Simulation summary

crystal, case, functional, "distance from the I atom to its nearest neighbour, Ge (charge +2) [Å]", displacement of the I atom from the lattice site (charge +2) [Å], "distance from the I atom to its nearest neighbour, Ge (charge +1) [Å]", displacement of the I atom from the lattice site (charge +1) [Å], "distance from the I atom to its nearest neighbour, Ge (charge 0) [Å]", displacement of the I atom from the lattice site (charge 0) [Å]
Ge, iodine substitutional, DD-RSH-CAM, 2.78, 0.07, 2.79, 0.07, 2.73, 0.93